Computed values

[r2SCAN+D3(BJ)] NaLiTa2O6 (sodium lithium tantalum oxide) (space group R3, #146), R3 order with 46% unlike pairs: total energy with respect to the R3 configuration with 100% unlike-atom pairs = 34.40 meV atom⁻¹